Simulation summary

r2SCAN meta-GGA predicts that tetragonal Mg₁₁As₄Se₅ in I4̄m2 (gap: HSE06, wavelength: 589, thickness: 500) has a calculated E_P at the smallest direct gap of 0.02 eV.
r2SCAN meta-GGA gives KLi2Al3Si2O10 in C2 a volume per atom of 13 Å³ per atom.